Task: estimate the DFT (r2SCAN) result for CoLaCaN2 [Pnma, No. 62].
Answer: G-modulus 53 GPa and modulus of elasticity 134 GPa

Task: estimate the DFT (r2SCAN) result for NbScO4 [I41md, No. 109].
Answer: G-modulus 93 GPa and modulus of elasticity 243 GPa

Task: estimate the r2SCAN+rVV10 result for Nb2MgO4 [Pnnm, No. 58].
Answer: G-modulus 127 GPa and modulus of elasticity 309 GPa

Q: What does r2SCAN+U give for MgTiB2O6 [R-3, No. 148]?
A: The G-modulus is 96 GPa and the modulus of elasticity is 239 GPa.

Task: estimate the DFT (r2SCAN) result for Ti2Bi2O7 [Ima2, No. 46].
Answer: G-modulus 27 GPa and modulus of elasticity 76 GPa

Q: What does DFT (r2SCAN) give for NiLuAs [F-43m, No. 216]?
A: The G-modulus is 63 GPa and the modulus of elasticity is 159 GPa.

Q: What does DFT (r2SCAN) give for Cs2Ga2O9As2 [P-1, No. 2]?
A: The G-modulus is 16 GPa and the modulus of elasticity is 41 GPa.

Q: What does DFT (r2SCAN) give for Co2Si3Te3 [R-3, No. 148]?
A: The G-modulus is 78 GPa and the modulus of elasticity is 186 GPa.

Q: What does DFT (r2SCAN) give for Fe13Ga3 [Amm2]?
A: The G-modulus is 64 GPa and the modulus of elasticity is 168 GPa.

Q: What does r2SCAN+rVV10 give for Hf3TeSe5 [P31m, No. 157]?
A: The G-modulus is 23 GPa and the modulus of elasticity is 56 GPa.

Task: estimate the r2SCAN+rVV10 result for Ba6CoSc2Ta3O18 [P-6m2].
Answer: G-modulus 86 GPa and modulus of elasticity 216 GPa

Q: What does r2SCAN+U give for Cu2LuO4 [C2/c, No. 15]?
A: The G-modulus is 77 GPa and the modulus of elasticity is 202 GPa.

Q: What does DFT (r2SCAN) give for Rb2Si4O9 [P-1, No. 2]?
A: The G-modulus is 14 GPa and the modulus of elasticity is 34 GPa.
In the lab, Rb2Si4O9 (amorphous) shows a shear modulus of 18.2 GPa.

Task: estimate the DFT (r2SCAN) result for Hf4BiS3 [P-6m2, No. 187].
Answer: G-modulus 62 GPa and modulus of elasticity 162 GPa

Task: estimate the r2SCAN+rVV10 result for TmRhZrRuTe2 [R3m].
Answer: G-modulus 60 GPa and modulus of elasticity 156 GPa

Q: What does DFT (r2SCAN) give for InAu3O6 [C2/m, No. 12]?
A: The G-modulus is 41 GPa and the modulus of elasticity is 110 GPa.

Q: What does r2SCAN+rVV10 give for Ir6Rh4Ag2Sb8Te7Se9 [P3, No. 143]?
A: The G-modulus is 67 GPa and the modulus of elasticity is 170 GPa.

Q: What does DFT (r2SCAN) give for AlTi4SiN2 [P-6m2, No. 187]?
A: The G-modulus is 126 GPa and the modulus of elasticity is 307 GPa.

Q: What does DFT (r2SCAN) give for SnGa2CdN4 [Pmn21, No. 31]?
A: The G-modulus is 76 GPa and the modulus of elasticity is 196 GPa.

Q: What does DFT (r2SCAN) give for TiO [P-62m]?
A: The G-modulus is 145 GPa and the modulus of elasticity is 360 GPa.

Q: What does r2SCAN+rVV10 give for PtBaH3 [C2/c, No. 15]?
A: The G-modulus is 15 GPa and the modulus of elasticity is 39 GPa.

Q: What does r2SCAN+rVV10 give for YTlS4 [I4/mcm, No. 140]?
A: The G-modulus is 27 GPa and the modulus of elasticity is 70 GPa.

Task: estimate the r2SCAN+U result for Ni2O3 [C2/m].
Answer: G-modulus 74 GPa and modulus of elasticity 185 GPa

Q: What does r2SCAN+U give for Pt2FeAgO6 [C2/m, No. 12]?
A: The G-modulus is 23 GPa and the modulus of elasticity is 61 GPa.